DFT results

When a substitutional Mg impurity at the Al site in AlFe₃ (space group Fm3̄m) (1 of 8 replaced) is calculated with PBEsol, the density of states within about 0.4 eV of the Fermi level is 1.059 states/eV per atom, the spin polarisation near the Fermi level is -22.78 %, the net spin moment of the cell is 46.92 μB and the largest spin moment on one atom is 2.302 μB. We ran LDA on Ga₂In₂S₅Se (100) (space group C2) (t_film = 13.9 Å) (remark: doubtful: the cells may differ in a second way, such as a distortion that only some of them made, so their differences needn't come from the stated change) and found that its ionization potential is 6.08 eV. When a substitutional Zn impurity at the Al site (next to 6 Al, 5 Pt and 2 Rh) in Al₄Pt₃Rh (space group R3) (1 of 16 replaced) is calculated with MS0, the density of states within about 0.4 eV of the Fermi level is 0.427 states/eV per atom. When Tl₂YNaCl₆ (space group R3̄) is calculated with HSE06, the calculated smallest direct gap is 5.318 eV. We ran HSE06 on Pt₅Mo (space group P6̄2m) (remark: doubtful: it includes the strain energy of another functional's geometry) and found that its formation energy is -0.19 eV per atom. We ran r2SCAN+rVV10 on a two-dimensional (2D) nanosheet of SnGeO₃ (space group R3̄) (number of layers: 1) and found that its hole mass (harmonic mean over directions) is 1.327 m_e. When a sheet of Hf3S3Se2Te (space group Cm) (1 layer) is calculated with HSE06+D3, the calculated smallest direct gap is 0.887 eV. We ran PBEsol on CdCa₂PAs (space group Cmc2₁) and found that its bulk modulus is 51 GPa. We ran HSE06 on ordered InAs₀.₄Sb₀.₆ (112̄0) (space group R3̄m) (t_film = 6.1 Å) and found that its work function is 4.24 eV. We ran LDA on a slab cut parallel to the (112̄0) plane of InCdSbSe (ca. 9 Å thick, in the ordered crystal's own setting, outermost Sb sites occupied by As) and found that its ionization potential is 5.33 eV. When NiPt₂Ti₃Ge₃ (space group Imm2) is calculated with TM (remark: doubtful: it includes the strain energy of another functional's geometry), the formation energy is -0.77 eV per atom. When a neutral O interstitial in Sc3In2GaN6 (space group P-3m1) (36-atom cell) is calculated with evGW0@PBEsol, the calculated widest gap near the Fermi level is 1.539 eV and the calculated gap between filled and empty levels is 1.539 eV. When a substitutional Al impurity at the Si site (4-fold site) in PdCoGe₂Si₂ (space group R3m) (1 of 8 replaced) is calculated with r2SCAN, the density of states within about 0.4 eV of the Fermi level is 0.256 states/eV per atom. When a neutral Ga vacancy (site 4 of 6) in Ga6P3AsSb2 (space group P3m1) (36-atom cell, from the pure elements) is calculated with HSE06 (remark: doubtful: it includes the strain energy of another functional's geometry), the formation energy is 4.70 eV. We ran MACE-MPA-0 (machine-learned potential) on Al₃Co₂Rh (110) (space group P4/mmm) (t_film = 6.1 Å) and found that its surface energy is 1.98 J/m². We ran SevenNet-l3i5 (machine-learned potential) on a neutral interstitial B atom in Pd₂GdO₄ (space group I4₁/a) (28-atom host supercell, chemical potentials taken from the elemental phases) and found that its formation energy is -2.23 eV. We ran PET-OMAD-S (machine-learned potential) on AlB2-type MoB₂ (112̄0) (t_film = 7.5 Å) and found that its surface energy is 2.42 J/m². When the (11-20) surface of Cs2K2HgSb2 (space group R-3m) (12.2 Å film) is calculated with HISS, the electron affinity is 1.89 eV. We ran r2SCAN on a substitutional Cd impurity at the In site (site 4 of 5) in In₅Ag₉ (space group P3m1) (20% Cd substitution) and found that its density of states within about 0.4 eV of the Fermi level is 0.302 states/eV per atom. When KN₃ (space group R3̄m) is calculated with N12-SX, the calculated smallest direct gap is 5.750 eV. When In₂O₃ (001) (space group C2/m) (t_film = 6.6 Å) is calculated with r2SCAN, the surface energy is 0.90 J/m². We ran BEEF-vdW on Zn₃CuAu₂Sc₃ (space group P31m) and found that its density of states within about 0.4 eV of the Fermi level is 0.696 states/eV per atom. We ran r2SCAN+D3(BJ)-ATM+SOC on Nb₂₅La₂C₂₇ (space group Immm) (two dopants in close proximity) and found that its density of states within about 0.4 eV of the Fermi level is 0.343 states/eV per atom. When NiMoSrP₂ (100) (space group I4̄m2) (t_film = 3.9 Å) is calculated with PBEsol+SOC, the density of states within about 0.2 eV of the Fermi level is 0.497 states/eV per atom and the largest orbital moment on one atom, in size is 0.016 μB.